## Ir1 Ni3 Ti4 (R-3m, #166)
r²SCAN results
density: 8.43 g/cm³

## Sr4CoRe2O12 (R-3m)
r2SCAN+U results
density: 6.80 g/cm³

## Ag5 As1 F2 O4 (Amm2, #38)
r²SCAN results
density: 6.85 g/cm³

## F8 Ge2 Si1 (C2/m, #12)
r2SCAN+rVV10 results
density: 3.67 g/cm³

## Ca2 Cu3 Pd1 Sn4 (P-4m2, #115)
r²SCAN results
density: 6.61 g/cm³

## Cu1 P2 Y1 (P4/nmm, #129)
r²SCAN results
density: 5.28 g/cm³

## CsCl-type ZrIr
r²SCAN results
remark: elastically unstable
density: 13.2 g/cm³

## TlGaCl4 (Pnma)
r2SCAN+rVV10 results
density: 4.05 g/cm³

## fcc indium
r²SCAN results
density: 7.27 g/cm³
experiment: In (face-centred tetragonal, I4/mmm): density = 7.31 g/cm³ (293 K)

## Mg1 O6 Pt1 Sr2 (R-3, #148)
r²SCAN results
density: 6.62 g/cm³

## Y4HfIn5 (P4/mmm)
r²SCAN results
remark: elastically unstable
density: 7.22 g/cm³

## strontium aluminate (SrAl2O4) (Ama2, #40)
r²SCAN results
density: 3.54 g/cm³

## Al6 F21 Na1 Rb2 (C2, #5)
r²SCAN results
density: 3.20 g/cm³

## As1 Au1 F7 (Imma, #74)
r²SCAN results
density: 4.69 g/cm³

## EuMnSbF (P4/nmm)
r²SCAN results
density: 6.75 g/cm³

## cesium hexachlororuthenate(IV) (Cs2RuCl6) (Fm-3m, #225)
r2SCAN+rVV10 results
density: 3.72 g/cm³